[PET-OMat-S+D3(BJ) (machine-learned potential)] cubic Sc4C3 (space group No. 220): cell volume per atom = 13.0 Å^3/atom